Calculated properties

Calculations on a Pt_Zn center in MgZn7Se8 in F-43m, no. 216 (ordered compound, not a random alloy, Wyckoff site 4b, 4 × Se at d_avg = 2.47 Å) with HSE06 yield a d_min(Pt–Se), q = -2 of 2.46 Å and a Δr(Pt) from the lattice site, q = -2 of 0.76 Å.